Calculated properties

Formula & Case & Theory & Remark & ΔE$_{seg}$ (bulk Si substitutional reference, negative = exothermic segregation) [eV] \\
\hline
As substituting for Si at the Σ5 (001) twist grain boundary in diamond-cubic Si & substituting for Si 3.2 Å from the boundary plane, charge +1, one solute atom per 1.48 nm² & r²SCAN & not checked against measurements; no finite-size charge correction & -0.17 \\